{"compound": "hexagonal La3MnGaS7", "space_group": "No. 173", "system": "Se_S center (site 1 of 3), 1 out of 14", "method": "PBEsol+DMFT", "remark": "not the ground state", "largest persistent d-electron local moment in the paramagnet [Bohr magnetons]": 4.700, "largest instantaneous d-shell magnetic moment [Bohr magnetons]": 4.732}
{"compound": "orthorhombic Cs2IrOCl5", "space_group": "No. 63", "system": "neutral V_Ir center, supercell of 36 atoms", "method": "HSE", "calculated largest spacing between adjacent energy levels near the Fermi level [eV]": 1.940, "calculated HOMO-LUMO gap [eV]": 0.071, "cell spin magnetic moment [Bohr magnetons]": 5, "largest local magnetic moment (spin contribution) [Bohr magnetons]": 0.862}
{"compound": "cubic Ca2Rh6B", "space_group": "No. 225", "system": "(111) surface, film thickness 18.7 Å", "method": "HSE", "calculated energy band gap [eV]": 0.00}
{"compound": "tetragonal Ti5WZn2", "space_group": "No. 139", "system": "(100) surface, film thickness 6.8 Å", "method": "r²SCAN", "near-Fermi-level density of states (DOS, window half-width ≈ 0.2 eV) [states/eV per atom]": 1.437}
{"compound": "triclinic InGaAlP3", "space_group": "No. 1", "method": "GGA-PBEsol", "calculated largest spacing between adjacent energy levels near the Fermi level [eV]": 1.194, "calculated HOMO-LUMO gap [eV]": 1.194}
{"compound": "monoclinic Ir2Co2NiAl5", "space_group": "No. 10", "method": "PET-OMat-S (machine-learned potential)", "formation energy [eV per atom]": -0.74}
{"compound": "HfZrTaS6", "space_group": "Cm", "system": "sheet, 2 layers", "method": "LDA", "vacuum work function [eV]": 5.51}
{"compound": "orthorhombic Ta5Pt", "space_group": "No. 65", "system": "(010) surface, film thickness 6.7 Å", "method": "HSE", "vacuum work function [eV]": 4.69}